Compound & Symmetry & Method & Result \\
\hline
VMoCl$_{6}$ & F222 & r2SCAN+U+rVV10 & density ρ 3.12 g/cc; ΔE vs. competing phases 5 meV atom⁻¹ \\
Li4Fe3O8 & C2 & r2SCAN+U & largest local moment 3.85 Bohr magnetons; magnetization 0.00 T \\